DFT results

formula & space group & functional & result \\
\hline
C$_{20}$H$_{26}$N$_{10}$O$_{14}$ & P$\bar{1}$, No. 2 & r2SCAN+rVV10 shifted to the HSE06 gap & RI (long-wavelength limit) 1.87; high-frequency dielectric constant 3.48; n at 589 nm 1.99; birefringence Δn at long wavelengths 0.501; Δn at 589 nm 0.659; Abbe number 7.0 \\
Li$_{4}$CoPtO$_{6}$ & C2, No. 5 & r2SCAN+U shifted to the HSE06 gap & RI (long-wavelength limit) 2.43; high-frequency dielectric constant 5.89; n at 589 nm 2.71; birefringence Δn at long wavelengths 0.251; Δn at 589 nm 0.351; photon energy at which the direct absorption coefficient reaches 1 μm⁻¹ 2.42 eV \\